With r2SCAN, we obtain for the (110) surface of BaCa2Mg [P4mm] (8.7 Å film) a vacuum work function of 2.6 eV.
Calculations on the (110) surface of Ir2InGa [P4/mmm] (12.6 Å film) with PBEsol yield a vacuum work function of 4.9 eV.
With r2SCAN, we obtain for a (001) film of La2Au4Ag3 (about 7 Å thick (on the ordered crystal's own axes), with Cu for the outermost Au) a vacuum work function of 3.3 eV.
With r2SCAN+rVV10, we obtain for the (101) surface of γ-ZrH [P42/mmc] (10.8 Å film) a vacuum work function of 4.0 eV.
With PBEsol, we obtain for the tetragonal Sc5RhAg4(101) surface [P4/mmm] (9.7 Å film) a vacuum work function of 3.6 eV.
Calculations on the orthorhombic TiRu3Al2(010) surface [Cmmm] (6.3 Å film) with PBEsol yield a vacuum work function of 4.7 eV.
Calculations on the (101) surface of Sn4SbAs2 [I-42m] (10.5 Å film) with r2SCAN yield a vacuum work function of 4.5 eV.
Calculations on a (001) film of Hf2Zn3 (about 8 Å thick) with HISS yield a vacuum work function of 4.5 eV.
Calculations on the hexagonal Pd3Ag(0001) surface [P63/mmc] (6.9 Å film) with r2SCAN yield a vacuum work function of 5.1 eV.
Calculations on the (10-10) surface of TaW6 [R-3] (10.3 Å film) with PBEsol yield a vacuum work function of 4.6 eV.
With HSE06, we obtain for the tetragonal Mg2Ag2In(100) surface [P4/mbm] (3.8 Å film) a vacuum work function of 3.8 eV.
With r2SCAN+rVV10, we obtain for the monoclinic Sr4Mg3Zn2(110) surface [C2/m] (8.5 Å film) a vacuum work function of 2.6 eV.
Calculations on the tetragonal TiVCrMn(110) surface [P4mm] (6.1 Å film) with vdW-DF2 (remark: doubtful: the cells may be in different spin or electronic states, so their differences needn't come from the stated change) yield a vacuum work function of 4.3 eV.
Calculations on the tetragonal La6ZnIn(100) surface [I4/mmm] (13.2 Å film) with LDA yield a vacuum work function of 3.2 eV.
With PBEsol, we obtain for a (11-20) film of TiAuAl (about 9 Å thick) a vacuum work function of 4.7 eV.
With HSE06, we obtain for the orthorhombic BaMgAg(001) surface [Pnma] (9.0 Å film) a vacuum work function of 2.2 eV.
With HSE06, we obtain for the orthorhombic Ru2AlP(100) surface [Cmcm] (6.1 Å film) a vacuum work function of 4.5 eV.
With r2SCAN+SOC, we obtain for the tetragonal BaCu2P2(101) surface [I4/mmm] (11.3 Å film) a vacuum work function of 4.6 eV.
Calculations on the (11-20) surface of K2PdNiH6 [P-3m1] (11.2 Å film) with LDA yield a vacuum work function of 2.7 eV.
With mBEEF, we obtain for the monoclinic Sc2Au2Zn3(100) surface [C2/m] (8.8 Å film) a vacuum work function of 3.8 eV.
Calculations on a (001) film of SrMgZn (about 8 Å thick (on the ordered crystal's own axes)) with LDA+U yield a vacuum work function of 2.5 eV.
Calculations on a sheet of trigonal ZrTi2Te6 [P-31m] (1 layer) with r2SCAN+rVV10 (remark: doubtful) yield a vacuum work function of 4.9 eV.
Calculations on the tetragonal ScZr4Cu(110) surface [P4/mmm] (6.7 Å film) with r2SCAN yield a vacuum work function of 3.5 eV.
Calculations on the tetragonal Nb2Au(100) surface [P4/nmm] (8.4 Å film) with r2SCAN+rVV10 yield a vacuum work function of 3.8 eV.